Computed values

At the LC-ωPBE-D3(BJ)/SMD//B3LYP-D4 level, the aqueous cleavage of the Ge-O bond of Ge(OH)3-OGe(OH)3 (a cluster model of GeO2) by HF (2 further explicit waters, etchant at 1 mol/L, associative path) (remark: this method missed its lab check) shows a Gibbs free energy of activation ΔG‡ at 25 °C for the greatest climb from the reactants or any previously reached minimum of 46.5 kJ/mol and a log10 of the per-bond transition state theory rate in s⁻¹ at 25 °C in 1 M etchant of 4.6.